Calculated properties

Q: What does CCSD(T)//ωB97X-D3(BJ) give for the gas-phase dissociative ionization e⁻ + BMe2(SiCl3) → BMe(SiCl3)⁺ + CH3 + 2 e⁻ (remark: not checked against measurements)?
A: The thermochemical threshold E_th(0 K) is 11.31 eV.